[r²SCAN] orthorhombic CoSbTe (space group Pmn21, orthorhombic), (110) facet, no spin: specific surface energy = 0.66 J m-2
[r²SCAN] triclinic Ba2NiPdO5 (space group P-1, triclinic): density = 5.98 g cm⁻³, ΔE vs. competing phases = 41 meV/atom, cohesive energy = 4.86 eV/atom
[r²SCAN+rVV10] trigonal Bi2PdHfSe6 (space group P3, trigonal): atomic volume = 26.8 Å³ per atom
[r²SCAN+rVV10] monoclinic MoMn3AlAs4 (space group Pm, monoclinic): formation enthalpy = -0.29 eV/atom